First-principles data

r2SCAN+rVV10, quasi-harmonic to first order gives orthorhombic CsLi₂TlTiO₄ (Ima2, No. 46) a mean linear thermal expansion at 300 K by r2SCAN of 16.5 10⁻⁶/K, a mean linear thermal expansion from 300 to 1000 K by r2SCAN of 18.3 10⁻⁶/K, a mean Grüneisen parameter at 300 K by r2SCAN of 0.99 and a thermal pressure coefficient at 300 K by r2SCAN of 2.11 MPa/K.

HSE06+D3 gives HfS2 (R-3m) a magnetic moment of 0.00 μB per atom.